Calculations on Nb3PS6 (space group P21/m) with r²SCAN yield a mean distance from P to its 3 nearest neighbours of 2.186 Å. Calculations on Ge5Si (space group P-62m) with HSE yield a calculated band gap of 0.6 eV. With HISS, we obtain for In4TeS3 (space group Fmm2) a volume of 28 Å³/atom. Calculations on the neutral phosphorus vacancy (V_P) in Fr2AsP2 (space group Fmmm) (30-atom cell) with r²SCAN yield a mean outward shift of the defect site's first shell of neighbours of -0.001 Å and a largest shift of a host atom of 0.097 Å. With GGA-PBEsol, we obtain for C substituting for H (9-fold site) in PuH3 (space group P63/mmc) (5.56% C) (remark: not the ground state) a lattice constant a of 3.687 Å, a lattice constant c of 6.465 Å, a mean distance from the doped site to its 9 nearest neighbours of 2.314 Å and a change in volume per atom of -0.463 %. Calculations on MgRuCoGe (space group F-43m) with GGA-PBEsol yield a density of states within about 0.4 eV of the Fermi level of 0.735 states/eV per atom. Calculations on the (001) surface of PtGeTe (space group P213) (9.4 Å film) with GGA-PBEsol yield an ionization energy of 4.8 eV. Calculations on NaB6C (space group Amm2) with PET-MAD-S 1.6 (machine-learned potential) yield a shear modulus (Hill average) of 176.0 GPa, a Young's modulus (Hill average) of 401.9 GPa, a highest zone-centre vibration of the computed cell of 1357 cm⁻¹, a Poisson's ratio (Hill average) of 0.141, a longitudinal speed of sound in a polycrystal of 12.74 km/s and a transverse speed of sound in a polycrystal of 8.234 km/s. With HISS, we obtain for the (100) surface plane of CuRhScSi2 (space group I-4m2) (7.7 Å film) a work function of 4.2 eV. With MS2, we obtain for the (0001) surface of ScAl2Si2 (space group P-3m1) (18.5 Å film) (remark: doubtful: it includes the strain energy of another functional's geometry) a surface energy of 1.0 J/m2. Calculations on a phosphorus atom occupying an oxygen lattice site (P_O) (site 2 of 2) in fergusonite NbLaO4 (1 in 16) with LDA yield a net spin moment of the cell of 1 μB and a largest spin moment on one atom of 0.297 μB. With WC, we obtain for the (101) surface plane of GaCu2La2 (space group P4/mbm) (5.2 Å film) a work function of 1.8 eV. Calculations on a neutral germanium-on-iridium antisite (Ge_Ir) (site 1 of 3) in InIr4Sr2Ge3 (space group P-4m2) (30-atom cell) with HSE yield a density of states within about 0.4 eV of the Fermi level of 0.373 states/eV per atom. Calculations on a neutral oxygen self-interstitial (O_i) in Ni4MgO8 (space group R-3m) (26-atom cell, from the pure elements) with GGA-PBEsol yield a formation energy of 1.2 eV. Calculations on the (100) surface of CaNiRuGe2 (space group I-4m2) (4.0 Å film) with vdW-DF-C09 (remark: doubtful: it includes the strain energy of another functional's geometry) yield a surface energy of 1.8 J/m2. Calculations on Sc2GeO2 (space group I4/mmm) with HSE yield a calculated band gap of 0.0 eV. Calculations on O substituting for C in HfZr2CN2 (space group I4/mmm) (1 in 5) with MACE-MPA-0 (machine-learned potential) yield a substitution energy of -3.0 eV. With HSE, we obtain for a calcium atom occupying a barium lattice site (Ca_Ba) in MnYBaS4 (space group P21/m) (1 in 4) a density of states within about 0.4 eV of the Fermi level of 0.068 states/eV per atom, a spin polarisation near the Fermi level of 97.92 %, a net spin moment of the cell of 16 μB and a largest spin moment on one atom of 3.686 μB. With GGA-PBEsol, we obtain for CaZn2Sb2 (space group P-3m1) a density of states within about 0.2 eV of the Fermi level of 0.050 states/eV per atom. Calculations on Zn substituting for Au (site 2 of 2) in SrAuAs (space group P-6m2) (1 in 12) with r²SCAN yield a density of states within about 0.4 eV of the Fermi level of 0.190 states/eV per atom. With SOGGA, we obtain for the (100) surface plane of Ga3CuNd (space group I4mm) (4.2 Å film) a work function of 4.1 eV. With optPBE-vdW, we obtain for the (010) surface of RbInP (space group C2/m) (6.2 Å film) (remark: doubtful: it includes the strain energy of another functional's geometry) a surface energy of 0.5 J/m2. With r2SCAN+SOC, we obtain for the (100) surface plane of GaSc5Te4 (space group I4/m) (9.1 Å film) (remark: doubtful: it includes the strain energy of another functional's geometry) a surface energy of 0.9 J/m2. With PET-MAD-S 1.6 (machine-learned potential), we obtain for SnGa2Pt2Y2 (space group P1) a transverse speed of sound in a polycrystal of 2.161 km/s and an elastic Debye temperature of 264.6 K. Calculations on the (100) surface plane of CuPd2Ca2 (space group Fdd2) (7.2 Å film) with r²SCAN yield a work function of 3.3 eV. With HSE03, we obtain for the (101) surface plane of rutile VO2 (space group P42/mnm) (11.9 Å film) a calculated band gap of 0.0 eV. In the lab, bulk VO2 (P21/c) shows a band gap of 0.7 eV (300 K). Calculations on the (001) surface plane of Ni3Rh2 (space group Immm) (12.8 Å film) with HSE12s (remark: doubtful: the cells may be in different spin or electronic states, so their differences needn't come from the stated change) yield a density of states within about 0.2 eV of the Fermi level of 0.312 states/eV per atom, a spin polarisation near the Fermi level of -31.61 % and a largest spin moment on one atom of 1.445 μB. With r²SCAN, we obtain for Ni3Fe2Mn2 (space group R3m) a formation energy of 0.0 eV/atom. With r²SCAN, we obtain for the (001) surface of KTlCl4 (space group I41/a) (11.3 Å film) a surface energy of 0.1 J/m2. Calculations on a lead atom occupying an indium lattice site (Pb_In) (site 2 of 2) in In2ScN3 (space group Cc) (1 in 12) with r2SCAN+rVV10 yield a calculated widest gap near the Fermi level of 1.316 eV and a calculated gap between filled and empty levels of 0.000 eV. With GGA-PBEsol, we obtain for GaAlFe2La4C2 (space group I4/mmm) (remark: doubtful: the cell and its end members may not have kept one structure) an energy of mixing from La2FeGaC and La2FeAlC in the P4/mmm structure of 1.108 meV/atom. With GGA-PBEsol, we obtain for Ta4Co3 (space group P6/mmm) a density of states within about 0.4 eV of the Fermi level of 1.073 states/eV per atom.